HSE06 gives Se substituting for Sn in ilmenite-type ZnSnO3 (R-3) (1 in 8) a substitutional energy of 4.5 eV.